Computed values

Compound	Symmetry	Case	Theory	Remark	Result
dissociation of adsorbed Rh(CH2CHCHCH2) into Rh* and CH2CHCHCH2* on Rh(211)	-	-	r²SCAN+rVV10//rev-vdW-DF2	this method puts whole depositions too far uphill; the slab's lower magnetic state isn't used	Δ_rE for separately adsorbed species -0.17 eV
low-density a-InGaZnO4 (ρ = 5.53 g/cm³)	-	In atom (bonded to 6 O; 2.72 Å from the defect) at interstitial H (charge +1; as a hydroxyl; nearest metals Ga at 2.4 Å, In at 2.7 Å, Ga at 2.8 Å, Zn at 2.9 Å and Ga at 2.9 Å)	HSE06 on r²SCAN geometries	such values missed their lab check, which had only other elements; a learned potential made the glass; the sign means little, as η is near 1	¹¹⁵In quadrupolar coupling constant C_Q 143 MHz
monoclinic HfO2	P21/c	N on O's site next to a vacancy of O, charge 0, spin 1/2, on the O site with 4 Hf at a mean 2.20 Å and the O site with 3 Hf at a mean 2.08 Å, about C1 symmetry, nucleus: O with 3 Hf at 2.05 to 2.12 Å, 3.62 Å from the atom with the most spin	HSE06	-	¹⁷O principal hyperfine coupling constant (smallest in magnitude) -7.88 MHz; ¹⁷O principal hyperfine coupling constant (middle by magnitude) -8.07 MHz; ¹⁷O HFC principal value A_ii (greatest in magnitude) -17.1 MHz; core-polarisation term of the isotropic ¹⁷O HFCC 2.21 MHz
gas-phase reaction GaMe(OH)2 → Ga(OH)2 + Me	-	-	a collision-limit estimate on PBE0-D3(BJ)	not checked against measurements	upper-limit estimate of log10(k_∞ / s⁻¹) at T = 200 °C -16.3; upper-limit estimate of log10(k_∞ / s⁻¹) at T = 300 °C -10.3; upper-limit estimate of log10(k_∞ / s⁻¹) at T = 400 °C -6.2
W solute at the Σ5(310)[001] STGB in fcc Ir	-	substituting on the most open Ir site, one solute atom per 0.94 nm²	r2SCAN	this method missed its lab check	segregation energy relative to a substitutional site in bulk Ir (negative = favorable segregation) 0.35 eV
amorphous Al2O3 surface bearing 7.2 OH groups per nm²	-	reaction [CH3O3S]* + MoO2Cl2 → Cl* + [CH3O3S]MoO2Cl at a full inhibitor layer of methanesulfonic acid (bound by MeSO3H + OH* → CH3SO3* + H2O; 3.6 per nm²), 1.11 nm² cell, gas at 10 Pa	transition-state theory on r²SCAN+rVV10	not checked against measurements; from a constrained structure, not a true saddle; one patch of a glass that a learned potential made; the slab has a lower form; the true top may be higher; with estimated vibrations	log10 of the net turnover frequency in s⁻¹ at 250 °C, neglecting competing reactions -3.9; log10 of the net turnover frequency in s⁻¹ at 400 °C, neglecting competing reactions -2.4; log10 of the net turnover frequency in s⁻¹ at 550 °C, neglecting competing reactions -1.8
aqueous cleavage of the Si-O bond of Si(OH)2-O in the ring Si(OH)2O(Si(OH)2O)3 (a cluster model of SiO2) by H3PO4	-	3 further explicit waters, etchant at 1 mol/L, an alternative to the lowest path found, associative path	ωB97M-V/SMD//B3LYP-D4	this method missed its lab check	Δ‡G at 25 °C (greatest increase from the reactants or any preceding local minimum) 65.9 kJ mol⁻¹
surface reaction CH2CH* → CH2C* + H* on the Al-terminated γ-TiAl(110) surface	-	-	r²SCAN+rVV10//rev-vdW-DF2	not checked against measurements; the slab's lower magnetic state isn't used	Δ_rE for separately adsorbed species -0.48 eV